DFT results

Task: estimate the r2SCAN+rVV10 result for one NO molecule in phosphosilicate glass (P/Si molar ratio 0.125, simulated as Si32P4O74) (transition state at the bottleneck of one cell, in a ring of 9 Si, 1 P and 10 O atoms, centered 2.04 Å from the nearest atom of the unperturbed glass, shortest contact N–O 2.55 Å) (remark: the glass is a bond-switching model; the search can miss sites where the gas takes an electron or reacts).
Answer: Bader charge of the molecule -0.05 e, share of the free molecule's spin that stays on it 0.97, bond length in the molecule 1.169 Å, largest displacement of an atom of the glass 0.57 Å and strain energy of the glass 0.35 eV

Q: What does r2SCAN+rVV10 give for one H2O molecule in amorphous SiBCN network in which 8% of the atoms are hydrogen (simulation cell Si28B24N54C8H10) (saddle-point configuration, bottleneck ring of one model cell (4 Si, 5 B, 9 N), center-to-nearest-atom distance 1.78 Å in the undisturbed glass, minimum contact distance 1.86 Å (O···H)) (remark: the glass is a bond-switching model; for the intact gas, which may also react with the glass; a lower path may be missing)?
A: The Bader charge of the molecule is -0.02 e, the longest bond length in the molecule is 0.973 Å, the largest displacement of an atom of the glass is 0.40 Å and the strain energy of the glass is 0.16 eV.